DFT results

formula  space group  functional  colour CIELAB (L*)  colour CIELAB (a*)  colour CIELAB (b*)  colour CIELAB (C*)
Ag1 Fe1 Pd2  P4/mmm, no. 123  DFT-r2SCAN  81  -2  -3  3
Ag1 Mn4 S8  F-43m, no. 216  DFT-r2SCAN  66  3  -2  4